Calculated properties

PBE+D3 predicts that the (11-20) surface of Hg2SeTe (space group R3m) (4.5 Å film) has a valence band maximum below the vacuum level of 5.10 eV. DFT (PBEsol) gives the (001) surface of tetragonal WSi2 (space group I4/mmm) (11.7 Å film) an average nearest-neighbor distance of 2.562 Å, a distance between the top and bottom atomic planes of the slab of 10.29 Å and a separation of the closest pair of atoms of 2.534 Å. HSEsol predicts that the (11-20) surface plane of rhombohedral CdHgSeTe (space group R3m, #160) (slab thickness = 4.5 Å) has a calculated VBM–CBM gap of 2.34 eV. MACE-MPA-0 (machine-learned potential) predicts that the (100) surface plane of orthorhombic B₂Ru (slab thickness = 5.7 Å) has a surface energy per unit area of 2.34 J m-2.